Simulation summary

Crystal & System & Functional & Result \\
\hline
gaseous TaCl4(OiPr)⁻ & doublet, anion of: tetrachloro(isopropoxo)tantalum & ωB97X-D3(BJ) & minimum Ta–Cl distance between central atom and ligand 2.363 Å; maximum centre-to-ligand Ta–Cl distance 2.438 Å; Ta–O separation 1.868 Å; smallest chlorine–tantalum–chlorine angle 89 degrees; ∠(Cl–Ta–Cl)_max 178 degrees; smallest angle between Ta–Cl and Ta–O bonds at the same Ta atom 89 degrees \\
gaseous TaCl5(NHMe2)⁺ & doublet, in loosely held pieces, cation of: pentachloro(dimethylamine)tantalum & ωB97X-D3(BJ) & shortest tantalum–chlorine distance 2.237 Å; Ta–N separation 4.511 Å \\
gaseous TaCl5(NH3) & - & PBE0-D3(BJ) & shortest Ta-Cl distance, centre to ligand 2.266 Å; largest Ta-Cl separation between central Ta and a ligand Cl 2.330 Å; d(Ta-N), centre to ligand 2.319 Å; IAO atomic charge at the Ta centre 1.32 e; atoms-in-molecules (AIM) charge of the central Ta atom 2.68 e \\
gaseous TaCl4(NC4H8) & name: tetrachloro(pyrrolidino)tantalum & ωB97X-D3(BJ) & minimum Ta–Cl distance between central atom and ligand 2.309 Å; maximum centre-to-ligand Ta–Cl distance 2.336 Å; Ta–N separation 1.897 Å; smallest chlorine–tantalum–chlorine angle 88 degrees; ∠(Cl–Ta–Cl)_max 172 degrees; smallest angle between Ta–Cl and Ta–N bonds at the same Ta atom 94 degrees \\
gaseous TaCl5(NCMe)⁺ & doublet, cation of: (acetonitrile)pentachlorotantalum & ωB97X-D3(BJ) & minimum Ta–Cl distance between central atom and ligand 2.228 Å; maximum centre-to-ligand Ta–Cl distance 2.443 Å; Ta–N separation 2.262 Å; smallest chlorine–tantalum–chlorine angle 63 degrees; ∠(Cl–Ta–Cl)_max 154 degrees; smallest angle between Ta–Cl and Ta–N bonds at the same Ta atom 80 degrees \\